formula  case  method  remark  ¹⁷O quadrupole coupling C_Q (eQV_zz/h) [MHz]
a-InGaZnO4  O atom (bonded to 1 In, 1 Ga and 2 Zn; 3.37 Å from the defect) at an O vacancy (charge 0; the missing O was bonded to 1 In, 1 Ga and 1 Zn; nearest metals In at 1.4 Å, Ga at 1.6 Å, Zn at 2.3 Å, Zn at 2.8 Å and Zn at 3.0 Å)  LAK on r²SCAN geometries  such values missed their lab check; a learned potential made the glass  -1.38